Calculated properties

thermal ALD of Ru on Ru(0001) from RuCl4, then H2O, doses: 10 Pa for 2 s then 100 Pa for 10 s, with 5 s purges by a mean-field microkinetic model on rev-vdW-DF2 (worse than guessing on published processes) (remark: this model missed its lab check; no growth of Ru; that may be false, as this functional puts deposition too far uphill) => net growth per cycle (GPC) of Ru at 100 °C 0.00 atoms/nm², net growth per cycle (GPC) of Ru at 200 °C 0.13 atoms/nm²
thermal ALD of RuSi on Ru/Si-terminated CsCl-type RuSi(110) from Ru(C6H6)(chd), then SiHCl3, then H2, doses: 10 Pa for 2 s then 100 Pa for 10 s then 100 Pa for 10 s, with 5 s purges, chd: 1,3-cyclohexadiene by a mean-field microkinetic model on RPBE//rev-vdW-DF2 (worse than guessing on published processes) (remark: this model missed its lab check; growth from the precursor alone may be false; the model has no sink for the precursor's carbon, so any that stays limits growth; some by-products' volatility is assumed; no growth of RuSi; that may be false, as this functional puts deposition too far uphill) => net growth per cycle (GPC) of Ru at 100 °C 0.00 atoms/nm², net growth per cycle (GPC) of Si at 100 °C 0.00 atoms/nm², net growth per cycle (GPC) of Ru at 200 °C 0.00 atoms/nm², net growth per cycle (GPC) of Si at 200 °C 0.00 atoms/nm², net growth per cycle (GPC) of Ru at 300 °C 0.00 atoms/nm², net growth per cycle (GPC) of Si at 300 °C 0.00 atoms/nm²